vdW-DF run on Cd3Hg2Se4Te [Cm] finished: calculated band gap = 0.00 eV
PBEsol run on CrRh3 [P6_3/mmc] finished: electronic DOS in a window of about ±0.2 eV centered on the Fermi energy = 0.979 states/eV per atom, DOS spin polarization near EF = 24.62 %, largest atomic spin magnetic moment = 0.664 μ_B